Compound  Space group  System  Functional  Result
NiPt2Mg  P4/mmm  ↑↓↑↓ spin stacking of (001) planes  mBEEF  density of states within about 0.4 eV of the Fermi level 0.651 states/eV per atom; largest spin moment on one atom 0.909 μB
tantalum disulphide  Pa-3  -  HISS+SOC  density of states within about 0.4 eV of the Fermi level 0.591 states/eV per atom
AlAu3  I4/mcm  -  HSE06 hybrid DFT  density of states within about 0.4 eV of the Fermi level 0.196 states/eV per atom
Al4Cu2Fe  R3m  -  GGA-PBEsol  density of states within about 0.4 eV of the Fermi level 0.426 states/eV per atom